| Crystal | Symmetry | Case | Theory | Remark | Result |
|---|---|---|---|---|---|
| ScGe2SbS5 | P3m1 | - | PBE | doubtful | electron band mass 0.77 m0 |
| rhombohedral tin phosphide SnP3 | R-3m, #166 | +4.5% strain along [0001], no Poisson relaxation | PBE | - | mean nearest-neighbour distance 2.356 angstrom; d_min(Sn–first shell) 2.728 angstrom; maximum first-shell Sn–neighbour separation r_max 3.056 angstrom |
| orthorhombic NaIO2F2 | Cmcm, #63 | -1.2% (010) biaxial strain | PBEsol | without LO-TO splitting | highest phonon wavenumber at q = 0 (without LO–TO splitting) 827 1/cm |
| orthorhombic cobalt palladium silicide CoPd3Si8 | Cmmm, #65 | - | LAK | doubtful: it includes the strain energy of another functional's geometry | enthalpy of formation 0.00 eV/atom |